DFT results

crystal & case & theory & remark & result \\
\hline
methylated amorphous SiO2 (a model of SiOCH), with 2.8 Si-CH3 and 1.4 OH per nm² & trichloro(cyclopentadienyl)hafnium adsorbed, 1.45 nm² cell & transition-state theory on r²SCAN+rVV10 & not checked against measurements; one patch of a glass that a learned potential made; the slab may have a lower form & Arrhenius activation energy for molecular desorption (250 °C) 0.68 eV; log10(ν$_{des}$ / s⁻¹) for desorption of the intact molecule at 250 °C 18.6; log10 of the molecular desorption rate constant in s⁻¹ at 150 °C 10.5; log10 of the molecular desorption rate constant in s⁻¹ at 250 °C 12.1 \\
Ru (0001), bare & (1-ethyl-1,4-cyclohexadiene)(ethylbenzene)ruthenium adsorbed on a full inhibitor layer of butanal (bound by butanal → C4H7O* + ½ H2; 3.8 per nm²), less one molecule per cell,, 1.57 nm² cell & transition-state theory on optB88-vdW//r²SCAN+rVV10 & not checked against measurements; with estimated vibrations & Arrhenius activation energy for molecular desorption (250 °C) 0.99 eV; log10 of the molecular desorption rate constant in s⁻¹ at 150 °C 7.3; log10 of the molecular desorption rate constant in s⁻¹ at 250 °C 9.6; log10 of the molecular desorption rate constant in s⁻¹ at 350 °C 11.1 \\
W (110), bare & tetrakis(dimethylamido)molybdenum adsorbed on a full inhibitor layer of acetylacetone (enol) (bound by Hacac → C5H7O2* + ½ H2; 2.7 per nm²), 1.48 nm² cell & transition-state theory on optB88-vdW//r²SCAN+rVV10 & not checked against measurements; with estimated vibrations & Arrhenius activation energy for molecular desorption (250 °C) 0.78 eV; log10 of the molecular desorption rate constant in s⁻¹ at 150 °C 9.4; log10 of the molecular desorption rate constant in s⁻¹ at 250 °C 11.2; log10 of the molecular desorption rate constant in s⁻¹ at 350 °C 12.4 \\
amorphous Si$_3$N$_4$ film surface with NH$_2$ and NH site densities of 4.3 and 4.3 nm⁻², respectively & MoCl5 adsorbed, 1.16 nm² cell & transition-state theory on rev-vdW-DF2//r²SCAN+rVV10 & not checked against measurements; includes a surface proton's move; one patch of a glass that a learned potential made; the slab has a lower form & Arrhenius activation energy for molecular desorption (250 °C) 2.15 eV; log10 of the molecular desorption rate constant in s⁻¹ at 150 °C -7.1; log10 of the molecular desorption rate constant in s⁻¹ at 250 °C -2.2; log10 of the molecular desorption rate constant in s⁻¹ at 350 °C 1.1; log10 of the molecular desorption rate constant in s⁻¹ at 450 °C 3.5 \\
amorphous HfO$_2$ film surface with an areal OH density of 6.7/nm² & dimethylbis(methylcyclopentadienyl)hafnium adsorbed on a full inhibitor layer of bis(dimethylamino)dimethylsilane (bound by SiMe2(NMe2)2 + H* → SiC4H12N* + C2H7N; 1.7 per nm²), 1.19 nm² cell & transition-state theory on optB88-vdW//r²SCAN+rVV10 & not checked against measurements; crowded by its periodic images; one patch of a glass that a learned potential made; with estimated vibrations & Arrhenius activation energy for molecular desorption (250 °C) 0.83 eV; log10 of the molecular desorption rate constant in s⁻¹ at 150 °C 8.5; log10 of the molecular desorption rate constant in s⁻¹ at 250 °C 10.4; log10 of the molecular desorption rate constant in s⁻¹ at 350 °C 11.7 \\
bare TiN(100) & MoOCl4 adsorbed on a full inhibitor layer of acetic acid (bound by AcOH → C2H3O2* + ½ H2; 5.6 per nm²), less one molecule per cell,, 1.78 nm² cell & transition-state theory on rev-vdW-DF2//r²SCAN+rVV10 & not checked against measurements; with estimated vibrations & Arrhenius activation energy for molecular desorption (400 °C) 3.02 eV; log10 of the molecular desorption rate constant in s⁻¹ at 250 °C -10.2; log10 of the molecular desorption rate constant in s⁻¹ at 400 °C -3.7; log10 of the molecular desorption rate constant in s⁻¹ at 550 °C 0.4 \\
amorphous Ta$_2$O$_5$ film surface with an areal OH density of 4.7/nm² & (dimethylamino)trimethylsilane adsorbed, 1.27 nm² cell & transition-state theory on optB88-vdW//r²SCAN+rVV10 & not checked against measurements; one patch of a glass that a learned potential made; the slab has a lower form & Arrhenius activation energy for molecular desorption (250 °C) 1.26 eV; log10 of the molecular desorption rate constant in s⁻¹ at 150 °C 5.0; log10 of the molecular desorption rate constant in s⁻¹ at 250 °C 7.9; log10 of the molecular desorption rate constant in s⁻¹ at 350 °C 9.8; log10 of the molecular desorption rate constant in s⁻¹ at 450 °C 11.2 \\
amorphous Al2O3 with 7.2 OH per nm² & MoOCl4 adsorbed on a full inhibitor layer of (dimethylamino)trimethylsilane (bound by SiMe3(NMe2) + H* → SiC3H9* + C2H7N; 2.7 per nm²), less one molecule per cell,, 1.11 nm² cell & transition-state theory on r²SCAN+rVV10 & not checked against measurements; one patch of a glass that a learned potential made; the slab has a lower form; with estimated vibrations & Arrhenius activation energy for molecular desorption (400 °C) 0.69 eV; log10(ν$_{des}$ / s⁻¹) for desorption of the intact molecule at 400 °C 16.6; log10 of the molecular desorption rate constant in s⁻¹ at 250 °C 9.9; log10 of the molecular desorption rate constant in s⁻¹ at 400 °C 11.4; log10 of the molecular desorption rate constant in s⁻¹ at 550 °C 12.4 \\
bare Mo(110) & MoO2Cl2 adsorbed on a full inhibitor layer of C6H6 (bound by C6H6 → C6H5* + ½ H2; 2.6 per nm²), less one molecule per cell,, 1.54 nm² cell & transition-state theory on optB88-vdW//r²SCAN+rVV10 & not checked against measurements; with estimated vibrations & Arrhenius activation energy for molecular desorption (400 °C) 4.97 eV; log10 of the molecular desorption rate constant in s⁻¹ at 250 °C -29.8; log10 of the molecular desorption rate constant in s⁻¹ at 400 °C -19.0; log10 of the molecular desorption rate constant in s⁻¹ at 550 °C -12.3 \\